Simulation summary

r2SCAN+rVV10 predicts that melt-quenched amorphous SiC:H (59 at.% Si, 30 at.% C and 11 at.% H, 2.535 g/cm3) (remark: a learned potential made the glass; this method failed its lab check; its conductivities tend to be low) has an Allen-Feldman thermal conductivity at 100 K of 0.397 W m⁻¹ K⁻¹, an Allen-Feldman thermal conductivity at 150 K of 0.581 W m⁻¹ K⁻¹, an Allen-Feldman thermal conductivity at 200 K of 0.702 W m⁻¹ K⁻¹, an Allen-Feldman thermal conductivity at 250 K of 0.780 W m⁻¹ K⁻¹, an Allen-Feldman thermal conductivity at 400 K of 0.895 W m⁻¹ K⁻¹ and an Allen-Feldman thermal conductivity at 500 K of 0.929 W m⁻¹ K⁻¹. r²SCAN predicts that amorphous cobalt-tantalum (89 at.% Co and 11 at.% Ta) (remark: a learned potential made the glass; some cells are partly ordered; this method failed its lab check) has a vibrational thermal conductivity at 300 K of 0.81 W m⁻¹ K⁻¹. HSE predicts that the point defect Au_{Ta} in melt-quenched amorphous Ta2O5 (mean over sites) (remark: this method missed its lab check; a learned potential made the glass) has an ε_vert(0→-1) − E_VBM of 4.02 eV, a vertical charge transition level below the CBM, charge 0 to -1 of 0.86 eV, an ε_vert(-1→-2) − E_VBM of 2.97 eV, a vertical charge transition level below the CBM, charge -1 to -2 of 1.92 eV, an ε_vert(-2→-1) − E_VBM of 0.40 eV and a vertical charge transition level below the CBM, charge -2 to -1 of 4.48 eV. r2SCAN+rVV10 gives melt-quenched amorphous Al15.4Si15.4Ca7.7O61.5 (remark: a learned potential made the glass) a ρ of 2.71 g/cm^3. HSE gives Ca on Si's site in amorphous SiO2 (mean over sites) (remark: this method failed its lab check; a learned potential made the glass; HSE06 spreads holes too much in silica) a (0/−1) charge transition level above the VBM of 3.24 eV, a (0/−1) charge transition level below the CBM of 4.25 eV, a (−1/−2) charge transition level above the VBM of 3.65 eV, a (−1/−2) charge transition level below the CBM of 3.85 eV, a (0/−2) charge transition level above the VBM of 3.45 eV and a (0/−2) charge transition level below the CBM of 4.05 eV. r2SCAN+rVV10 gives melt-quenched amorphous Ba19.1Hf10.3Ta8.8O61.8 (remark: a learned potential made the glass) an amorphous limit of thermal conductivity (Cahill–Pohl) at 300 K of 0.58 W m⁻¹ K⁻¹, a high-temperature limit of the Cahill-Pohl minimum thermal conductivity of 0.61 W m⁻¹ K⁻¹, a longitudinal acoustic (LA) sound velocity vLA of 3.62 km/s and a vT of 1.84 km/s. r2SCAN+rVV10 predicts that amorphous Sn69Zn25Ga6 oxide (remark: a learned potential made the glass) has a harmonic specific heat at 100 K of 0.169 J g⁻¹ K⁻¹, a harmonic specific heat at 150 K of 0.251 J g⁻¹ K⁻¹, a harmonic specific heat at 200 K of 0.315 J g⁻¹ K⁻¹, a harmonic specific heat at 250 K of 0.363 J g⁻¹ K⁻¹, a harmonic specific heat at 300 K of 0.397 J g⁻¹ K⁻¹ and a harmonic specific heat at 400 K of 0.442 J g⁻¹ K⁻¹. r²SCAN gives amorphous iron-tantalum-silicon-boron (56 at.% Fe, 16 at.% Ta, 12 at.% Si and 16 at.% B) (remark: a learned potential made the glass) a harmonic specific heat at 500 K of 0.361 J g⁻¹ K⁻¹ and a harmonic specific heat at 600 K of 0.367 J g⁻¹ K⁻¹. r2SCAN+rVV10 gives melt-quenched amorphous Ga34.8Sn4.3O60.9 (remark: a learned potential made the glass; this method failed its lab check; its conductivities tend to be low) an Allen-Feldman thermal conductivity at 100 K of 0.487 W m⁻¹ K⁻¹, an Allen-Feldman thermal conductivity at 150 K of 0.656 W m⁻¹ K⁻¹, an Allen-Feldman thermal conductivity at 200 K of 0.769 W m⁻¹ K⁻¹, an Allen-Feldman thermal conductivity at 250 K of 0.848 W m⁻¹ K⁻¹, an Allen-Feldman thermal conductivity at 400 K of 0.973 W m⁻¹ K⁻¹ and an Allen-Feldman thermal conductivity at 500 K of 1.01 W m⁻¹ K⁻¹. r2SCAN+rVV10 gives melt-quenched amorphous antimony-tellurium-selenium (36 at.% Sb, 34 at.% Te and 30 at.% Se) (remark: a learned potential made the glass; its conductivities tend to be high) an amorphous limit of thermal conductivity (Cahill–Pohl) at 300 K of 0.24 W m⁻¹ K⁻¹, a high-temperature limit of the Cahill-Pohl minimum thermal conductivity of 0.25 W m⁻¹ K⁻¹, a longitudinal acoustic (LA) sound velocity vLA of 2.24 km/s and a vT of 1.15 km/s. HSE predicts that the point defect C_{i} in melt-quenched amorphous Al2HfO5 (mean over sites) (remark: this method failed its lab check; a learned potential made the glass) has a (+4/+3) charge transition level above the VBM of 3.28 eV, a (+4/+3) charge transition level below the CBM of 2.45 eV, a (+3/+2) charge transition level above the VBM of 1.67 eV, a (+3/+2) charge transition level below the CBM of 4.06 eV, a (+2/+1) charge transition level above the VBM of 3.73 eV and a (+2/+1) charge transition level below the CBM of 2.00 eV. r2SCAN+rVV10 gives melt-quenched amorphous germanium-selenium-sulfur (16 at.% Ge, 75 at.% Se and 9 at.% S) (remark: a learned potential made the glass) a high-frequency dielectric constant of 6.31 and a total static dielectric constant of 7.70.